Simulation summary

[MACE-MPA-0 (machine-learned potential)] orthorhombic LuLaTe6 in Amm2, orthorhombic, 2D slab, 1 layer (remark: doubtful: it includes the strain energy of another functional's geometry): formation energy = -1.0 eV/atom
[PBE+D3(BJ)] trigonal MoSSe in P-3m1, trigonal: formation energy = -0.8 eV/atom
[DFT (LDA)] orthorhombic TiMoCu2 in Pmn21, orthorhombic (remark: doubtful: it includes the strain energy of another functional's geometry): formation energy = 0.2 eV/atom
[revPBE] rhombohedral Ni2Al5 in R-3m, rhombohedral (remark: doubtful: it includes the strain energy of another functional's geometry): formation energy = -0.3 eV/atom
[PET-OMat-S (machine-learned potential)] rhombohedral NaYS2 in R-3m, rhombohedral: formation energy = -1.9 eV/atom
[DFT (r2SCAN)] hexagonal ordered Ta0.5Nb0.5C in P-6m2, hexagonal: formation energy = -0.6 eV/atom
[SevenNet-l3i5 (machine-learned potential)] tetragonal Mn6Fe6Ga2AsP in I-42m, tetragonal: formation energy = -0.2 eV/atom
[DFT (r2SCAN)] orthorhombic ZrV2Si6 in C222, orthorhombic: formation energy = -0.4 eV/atom
[PET-MAD-S 1.6+D3(BJ) (machine-learned potential)] chalcopyrite CuAlSe2 in I-42d, tetragonal: formation energy = -0.7 eV/atom
[MACE-MPA-0 (machine-learned potential)] monoclinic Mg2Ag5 in C2/m, monoclinic: formation energy = -0.2 eV/atom
[DFT (PBEsol)] VCoSi in F-43m: formation energy = -0.6 eV/atom
[PBEsol+D3(BJ)] monoclinic AlIn2GaAsP3 in Cm, monoclinic: formation energy = -0.3 eV/atom
[PET-OMat-S (machine-learned potential)] tetragonal In4Sb2AsP in P-42m, tetragonal: formation energy = -0.1 eV/atom
[PBE+D3(BJ)] monoclinic GaAlGeO5 in Pc, monoclinic (remark: doubtful: it includes the strain energy of another functional's geometry): formation energy = -2.2 eV/atom
[MACE-MPA-0 (machine-learned potential)] Al3InSb4 in P-43m: formation energy = -0.1 eV/atom
[SevenNet-l3i5 (machine-learned potential)] cubic Li2TaNbO6 in Fm-3m, cubic: formation energy = -2.4 eV/atom